DFT results

PBE predicts that the cadmium manganese telluride CdMnTe2 (C2/m, no. 12) has an average Cd-site bond length (6 nearest neighbors) of 3.077 Å.
PBEsol predicts that Cd3S2Se (P2/m) has an average Cd-site bond length (6 nearest neighbors) of 2.736 Å.
PBE gives the magnesium cadmium tungsten oxide MgCdW2O8 (P2, no. 3) an average Cd-site bond length (6 nearest neighbors) of 2.284 Å.
PBE gives Li8SrCdB4O12 (P2/m) an average Cd-site bond length (6 nearest neighbors) of 2.369 Å.
PBEsol predicts that the cadmium zinc tungsten oxide CdZnW2O8 (P2, no. 3) has an average Cd-site bond length (6 nearest neighbors) of 2.248 Å.
LDA predicts that Cd4SSeTe2 (C2/m) has an average Cd-site bond length (6 nearest neighbors) of 2.862 Å.
PBEsol predicts that Mg3CdF8 (C2/m) has an average Cd-site bond length (6 nearest neighbors) of 2.214 Å.